With WC, we obtain for Fe₂Pt₃Ni₃ [P4mm] (remark: doubtful: it includes the strain energy of another functional's geometry) an enthalpy of formation of -0.13 eV/atom.